{"formula": "β-SiC", "case": "C-site B, 3C polytype, charge +1, spin 1, about C3v symmetry", "xc": "PBEsol on HSE06 geometries", "remark": "the ground state is unsure", "sum of B atomic spin populations [electrons]": 0.46, "sum of C atomic spin populations [electrons]": 1.16, "sum of Si atomic spin populations [electrons]": 0.38}
{"formula": "diamond cubic Si", "case": "substitutional Zn dopant next to a substitutional B dopant, charge 0, spin 1/2, about Cs symmetry", "xc": "PBEsol on HSE06 geometries", "remark": "the ground state is unsure; probably depends on the cell's size", "sum of B atomic spin populations [electrons]": 0.01, "sum of Si atomic spin populations [electrons]": 0.91, "sum of Zn atomic spin populations [electrons]": 0.08}